Simulation summary

* alpha-Al2O3 [R-3c], Ca on Al's site next to Si on Al's site, charge -1, spin 1/2, about C1 symmetry, nucleus: O with 1 Si at 1.72 Å and 3 Al at 1.90 to 2.06 Å, 1.72 Å from the atom with the most spin: r2SCAN on HSE06 geometries (remark: this charge is never the stable one) ¹⁷O quadrupole coupling constant -2.75 MHz, integrated spin magnetization in the atom's Voronoi volume 0.040 electrons
* m-HfO2, Sc–Nb complex (Sc_Hf–Nb_Hf), charge -1, spin 1/2, about C1 symmetry, nucleus: O with 3 Hf at 2.15 to 2.26 Å and 1 Nb at 2.17 Å, 2.17 Å from the atom with the most spin: r2SCAN on HSE06 geometries ¹⁷O quadrupole coupling constant -1.02 MHz, integrated spin magnetization in the atom's Voronoi volume 0.035 electrons